We ran revTPSS on TaGe (space group F-43m) and found that its density of states within about 0.2 eV of the Fermi level is 0.794 states/eV per atom and its mean Fermi velocity is 3.957 10⁵ m/s.
We ran GAM on TiZrTaSe6 (space group P3m1) (-1.5% (0001) biaxial strain) and found that its density of states within about 0.2 eV of the Fermi level is 0.397 states/eV per atom.
We ran r2SCAN on Ta3Ni4 (space group I4/mmm) and found that its density of states within about 0.2 eV of the Fermi level is 0.462 states/eV per atom.
When TaTiV5Pd (space group Immm) is calculated with PBEsol, the density of states within about 0.2 eV of the Fermi level is 1.442 states/eV per atom.
We ran LAK on BaBiN3 (space group Pm-3m) (at the lattice parameters of BaBiO3) and found that its density of states within about 0.2 eV of the Fermi level is 1.145 states/eV per atom.
We ran r2SCAN-L on CsCl-type CoGa (remark: doubtful: the average over energy may be far from the value at the Fermi level itself, and can even change the other way) and found that its density of states within about 0.2 eV of the Fermi level is 0.690 states/eV per atom.
We ran LDA on VMnIrRh (space group Pmmm) (+4.5% (001) biaxial strain) and found that its density of states within about 0.2 eV of the Fermi level is 0.898 states/eV per atom, its mean Fermi velocity is 4.110 10⁵ m/s, its spin polarisation near the Fermi level is -16.00 %, its largest spin moment on one atom is 1.784 μB, its magnetocrystalline anisotropy (positive for an easy axis) is -0.183 meV/atom and its orbital moment of the most magnetic element is 0.023 μB.
When fluorite-type PtSn2 ([110]–[001] shear strain: +4.5%) is calculated with AM05, the density of states within about 0.2 eV of the Fermi level is 0.346 states/eV per atom, the mean Fermi velocity is 8.560 10⁵ m/s, the energy relative to the unstrained cell is 4.175 meV/atom and the shear stress is 1.384 GPa.
When CSc2 (space group P-3m1) is calculated with LAK, the density of states within about 0.2 eV of the Fermi level is 0.671 states/eV per atom and the mean Fermi velocity is 2.310 10⁵ m/s.
When V4TiC5 (space group R-3m) is calculated with r2SCAN, the density of states within about 0.2 eV of the Fermi level is 0.397 states/eV per atom.
When Co2TaSi2 (space group I4/mmm) (+2.4% biaxial strain in the (100) plane) is calculated with r2SCAN, the density of states within about 0.2 eV of the Fermi level is 0.440 states/eV per atom, the energy relative to the unstrained cell is 16.93 meV/atom and the mean in-plane stress, positive in tension is 8.765 GPa.
We ran HSE06 on Pt2NiAgAl6 (space group P3m1) and found that its density of states within about 0.2 eV of the Fermi level is 0.164 states/eV per atom.